Task: estimate the r²SCAN+rVV10 result for orthorhombic PtF4(100)/rhombohedral Al2O3(0001).
Answer: work per unit area to separate the interface into two free surfaces 0.996 J/m2, smallest cross-interface atomic separation 1.81 angstrom and interface dipole barrier 3.16 eV

Task: estimate the r2SCAN meta-GGA result for an Y2InGe2(301) slab (#127).
Answer: surface formation energy 0.94 J/m2